Calculated properties

Q: What does r2SCAN give for Eu4N2HBr (R-3m)?
A: The unscreened plasma frequency is 0.98 eV, the root-mean-square Fermi velocity is 0.96 ×10⁵ m/s, the bulk resistivity × electron mean free path is 67.5 ×10⁻¹⁶ Ω m², the smallest intraband plasma frequency is 0.38 eV, the ωp,max is 1.18 eV and the best-axis ρλ is 50.8 ×10⁻¹⁶ Ω m².

Task: estimate the r2SCAN result for La5Sn3N (P63/mcm).
Answer: unscreened plasma frequency 0.67 eV, root-mean-square Fermi velocity 1.73 ×10⁵ m/s, bulk resistivity × electron mean free path 211 ×10⁻¹⁶ Ω m², smallest intraband plasma frequency 0.64 eV, ωp,max 0.68 eV and best-axis ρλ 201 ×10⁻¹⁶ Ω m²

Q: What does r2SCAN give for MgFe3B2 (P6422)?
A: The unscreened plasma frequency is 1.83 eV, the root-mean-square Fermi velocity is 1.87 ×10⁵ m/s, the bulk resistivity × electron mean free path is 31.1 ×10⁻¹⁶ Ω m², the smallest intraband plasma frequency is 1.82 eV, the ωp,max is 1.85 eV and the best-axis ρλ is 29.9 ×10⁻¹⁶ Ω m².

Q: What does r²SCAN+rVV10 give for BaSnAs (P4/nmm)?
A: The unscreened plasma frequency is 3.70 eV, the root-mean-square Fermi velocity is 6.95 ×10⁵ m/s, the bulk resistivity × electron mean free path is 28.5 ×10⁻¹⁶ Ω m², the smallest intraband plasma frequency is 2.03 eV, the ωp,max is 4.30 eV and the best-axis ρλ is 22.6 ×10⁻¹⁶ Ω m².

Task: estimate the r2SCAN result for Li8CdTl3 (Cm).
Answer: unscreened plasma frequency 5.09 eV, root-mean-square Fermi velocity 7.69 ×10⁵ m/s, bulk resistivity × electron mean free path 15.5 ×10⁻¹⁶ Ω m², smallest intraband plasma frequency 4.32 eV, ωp,max 5.86 eV and best-axis ρλ 12.3 ×10⁻¹⁶ Ω m²

Task: estimate the r2SCAN result for Ni3Pd3Sn2 (Pmmm).
Answer: unscreened plasma frequency 1.63 eV, root-mean-square Fermi velocity 1.89 ×10⁵ m/s, bulk resistivity × electron mean free path 40.2 ×10⁻¹⁶ Ω m², smallest intraband plasma frequency 1.58 eV, ωp,max 1.73 eV and best-axis ρλ 34.3 ×10⁻¹⁶ Ω m²

Q: What does r2SCAN give for Sr8Zn2Ga (C2/m)?
A: The unscreened plasma frequency is 1.53 eV, the root-mean-square Fermi velocity is 2.55 ×10⁵ m/s, the bulk resistivity × electron mean free path is 58.6 ×10⁻¹⁶ Ω m², the smallest intraband plasma frequency is 1.38 eV, the ωp,max is 1.60 eV and the best-axis ρλ is 54.4 ×10⁻¹⁶ Ω m².

Task: estimate the r²SCAN+rVV10 result for Ca2Ni (C2/m).
Answer: unscreened plasma frequency 2.91 eV, root-mean-square Fermi velocity 3.98 ×10⁵ m/s, bulk resistivity × electron mean free path 25.5 ×10⁻¹⁶ Ω m², smallest intraband plasma frequency 2.56 eV, ωp,max 3.22 eV and best-axis ρλ 22.0 ×10⁻¹⁶ Ω m²

Q: What does r2SCAN give for La12Co6Cu (Im-3)?
A: The unscreened plasma frequency is 1.94 eV, the root-mean-square Fermi velocity is 2.09 ×10⁵ m/s, the bulk resistivity × electron mean free path is 30.5 ×10⁻¹⁶ Ω m² and the transport spin polarization is 4 %.

Q: What does r2SCAN give for MgPdSi (P21/c)?
A: The unscreened plasma frequency is 3.81 eV, the root-mean-square Fermi velocity is 5.95 ×10⁵ m/s, the bulk resistivity × electron mean free path is 21.3 ×10⁻¹⁶ Ω m², the smallest intraband plasma frequency is 3.59 eV, the ωp,max is 4.20 eV and the best-axis ρλ is 17.6 ×10⁻¹⁶ Ω m².

Q: What does r2SCAN give for NiPdPtAl (I-4m2)?
A: The unscreened plasma frequency is 5.03 eV, the root-mean-square Fermi velocity is 5.00 ×10⁵ m/s, the bulk resistivity × electron mean free path is 12.3 ×10⁻¹⁶ Ω m², the smallest intraband plasma frequency is 4.46 eV, the ωp,max is 5.28 eV and the best-axis ρλ is 11.3 ×10⁻¹⁶ Ω m².

Task: estimate the r2SCAN result for Hf2Nb2Rh (I4/mmm).
Answer: unscreened plasma frequency 4.88 eV, root-mean-square Fermi velocity 4.26 ×10⁵ m/s, bulk resistivity × electron mean free path 9.20 ×10⁻¹⁶ Ω m², smallest intraband plasma frequency 3.06 eV, ωp,max 5.57 eV and best-axis ρλ 7.09 ×10⁻¹⁶ Ω m²

Task: estimate the r2SCAN result for Nb2Ni2Pt (P4/mbm).
Answer: unscreened plasma frequency 3.83 eV, root-mean-square Fermi velocity 3.42 ×10⁵ m/s, bulk resistivity × electron mean free path 12.1 ×10⁻¹⁶ Ω m², smallest intraband plasma frequency 3.07 eV, ωp,max 5.01 eV and best-axis ρλ 6.84 ×10⁻¹⁶ Ω m²

Q: What does r2SCAN give for Ti3Cu2Zn3 (Immm)?
A: The unscreened plasma frequency is 2.75 eV, the root-mean-square Fermi velocity is 2.67 ×10⁵ m/s, the bulk resistivity × electron mean free path is 19.0 ×10⁻¹⁶ Ω m², the smallest intraband plasma frequency is 1.99 eV, the ωp,max is 3.78 eV and the best-axis ρλ is 10.5 ×10⁻¹⁶ Ω m².

Q: What does r2SCAN give for NiRu2Ir2 (C2/c)?
A: The unscreened plasma frequency is 3.59 eV, the root-mean-square Fermi velocity is 2.50 ×10⁵ m/s, the bulk resistivity × electron mean free path is 10.8 ×10⁻¹⁶ Ω m², the smallest intraband plasma frequency is 3.26 eV, the ωp,max is 4.00 eV and the best-axis ρλ is 9.09 ×10⁻¹⁶ Ω m².

Q: What does r2SCAN give for Sc2Zr3TaN6 (C2/m)?
A: The unscreened plasma frequency is 5.76 eV, the root-mean-square Fermi velocity is 7.49 ×10⁵ m/s, the bulk resistivity × electron mean free path is 11.7 ×10⁻¹⁶ Ω m², the smallest intraband plasma frequency is 4.93 eV, the ωp,max is 6.56 eV and the best-axis ρλ is 9.23 ×10⁻¹⁶ Ω m².

Task: estimate the r²SCAN+rVV10 result for SrIn2Bi2 (Cmcm).
Answer: unscreened plasma frequency 4.66 eV, root-mean-square Fermi velocity 8.06 ×10⁵ m/s, bulk resistivity × electron mean free path 20.8 ×10⁻¹⁶ Ω m², smallest intraband plasma frequency 1.54 eV, ωp,max 5.69 eV and best-axis ρλ 13.9 ×10⁻¹⁶ Ω m²

Q: What does r2SCAN give for Sc2ZrRu3Si3 (Amm2)?
A: The unscreened plasma frequency is 3.17 eV, the root-mean-square Fermi velocity is 4.74 ×10⁵ m/s, the bulk resistivity × electron mean free path is 24.1 ×10⁻¹⁶ Ω m², the smallest intraband plasma frequency is 1.46 eV, the ωp,max is 5.04 eV and the best-axis ρλ is 9.89 ×10⁻¹⁶ Ω m².

Task: estimate the r2SCAN result for Mg7Ga2Al2 (P-1).
Answer: unscreened plasma frequency 5.13 eV, root-mean-square Fermi velocity 7.81 ×10⁵ m/s, bulk resistivity × electron mean free path 15.5 ×10⁻¹⁶ Ω m², smallest intraband plasma frequency 4.73 eV, ωp,max 5.61 eV and best-axis ρλ 13.6 ×10⁻¹⁶ Ω m²

Task: estimate the r2SCAN result for K2Pd3As (R-3m).
Answer: unscreened plasma frequency 3.54 eV, root-mean-square Fermi velocity 6.47 ×10⁵ m/s, bulk resistivity × electron mean free path 25.5 ×10⁻¹⁶ Ω m², smallest intraband plasma frequency 3.50 eV, ωp,max 3.57 eV and best-axis ρλ 25.3 ×10⁻¹⁶ Ω m²

Task: estimate the r2SCAN result for Hf3Zn (Pm-3m).
Answer: unscreened plasma frequency 3.22 eV, root-mean-square Fermi velocity 3.72 ×10⁵ m/s and bulk resistivity × electron mean free path 19.9 ×10⁻¹⁶ Ω m²

Q: What does r2SCAN give for Sr2CuZrS5 (Cmc21)?
A: The unscreened plasma frequency is 1.71 eV, the root-mean-square Fermi velocity is 2.63 ×10⁵ m/s, the bulk resistivity × electron mean free path is 46.5 ×10⁻¹⁶ Ω m², the smallest intraband plasma frequency is 0.38 eV, the ωp,max is 2.51 eV and the best-axis ρλ is 22.9 ×10⁻¹⁶ Ω m².

Q: What does r2SCAN give for Ba5Zn4Al (P4/mmm)?
A: The unscreened plasma frequency is 4.00 eV, the root-mean-square Fermi velocity is 5.66 ×10⁵ m/s, the bulk resistivity × electron mean free path is 18.0 ×10⁻¹⁶ Ω m², the smallest intraband plasma frequency is 3.52 eV, the ωp,max is 4.22 eV and the best-axis ρλ is 15.6 ×10⁻¹⁶ Ω m².

Q: What does r2SCAN give for ScFe2NiC (P4/mmm)?
A: The unscreened plasma frequency is 2.71 eV, the root-mean-square Fermi velocity is 2.48 ×10⁵ m/s, the bulk resistivity × electron mean free path is 19.2 ×10⁻¹⁶ Ω m², the smallest intraband plasma frequency is 1.83 eV, the ωp,max is 3.91 eV and the best-axis ρλ is 9.90 ×10⁻¹⁶ Ω m².